NbW₂Si₆ in C2/m, monoclinic by GGA-PBE -> lattice constant a 8.613 Å, lattice constant b 3.245 Å, lattice constant c 9.748 Å, density 8.276 g/cm³, mean distance to the nearest neighbour 2.643 Å, β of the conventional cell 112.1 °
Ag4PdNiSn2 in Pm by GGA-PBEsol -> lattice constant a 4.857 Å, lattice constant b 4.614 Å, lattice constant c 5.948 Å, density 10.39 g/cm³, mean distance to the nearest neighbour 2.783 Å, β of the conventional cell 90.29 °